First-principles data

When HfRhP in P31m is calculated with r2SCAN, the DOS within ~0.4 eV of E$_{F}$ is 0.430 states/eV per atom.